First-principles data

At the DFT-HSE06 level, Br_Se point defect in suspended monolayer 1T-PtSe2 (remark: such sites, shapes and spins missed their lab check) shows a nearest-neighbor Br–Pt distance in charge state -1 of 2.53 Å and a Br Bader charge, charge state -1 of -0.37 e.